Calculated properties

tantalum molybdenum carbide Ta3MoC4 (Pmmm, No. 47)
functional: HSE06
computed bandgap energy: 0.00 eV